Simulation summary

Compound	Space group	Functional	Bandgap calculated with spin–orbit coupling (SOC) [eV]
SnGe7Te8	R3m	HSE06	0.51
Ba6SbP3	I-42d	HSE06	0.42